Calculated properties

Formula & Symmetry & Case & Functional & Ionization potential [eV] \\
\hline
bismuth(III) phosphate (BiPO4) & #63 & (100)-oriented surface, 3.5 Å thin film & TM & 7.2 \\
Na3LuCl6(11-20) & #148 & 14.0 Å thin film & HSEsol & 8.0 \\
Ge4SSe3 & - & Te substituting for Se (site 1 of 2) in a sheet, 16.7% Te & PBEsol+SOC & 4.2 \\
SrZnO2 & P3121 & (10-10) surface, 11.4 Å film & r2SCAN+D3(BJ) & 4.5 \\
In5NP3As(010) & #8 & 8.1 Å thin film & GGA-PBEsol & 5.3 \\
HgTlCl & - & (100) surface slab, thickness t ≈ 9 Å (ordered-cell indices), Br substitution at the outermost Cl sites & SCAN+rVV10 & 5.5 \\
Ga3Al2N2Sb3 & Cm & (010) surface, 7.7 Å film & HSE & 5.2 \\
MgHg2SSe2(100) & #36 & 12.7 Å thin film & HSE12 & 6.6 \\